DFT results

* ε-FeSi (P213): r2SCAN+rVV10 (remark: the magnetic order is undecided) largest atomic moment 1.48 μB, magnetisation 0.00 T, size of the spin polarisation at Fermi level 0.00 %, lead of parallel spins over the best other order 0.0 meV per magnetic atom; vs lab value: FeSi (phase not stated): saturation moment per atom 0.1 μB (5 K, disordered alloy, per Fe atom, magnetisation measurements)